DFT results

[PBEsol] CdHg5S5Se (P3m1): shear modulus (Hill average) = 15.44 GPa, Young's modulus (Hill average) = 42.55 GPa, elastic constant C11 = 80.33 GPa, elastic constant C12 = 51.36 GPa, elastic constant C13 = 42.35 GPa, elastic constant C33 = 91.22 GPa
[r²SCAN] wurtzite-stannite Cu2ZnGeS4 (Pmn21): hole mass (harmonic mean over directions) = 0.524 m_e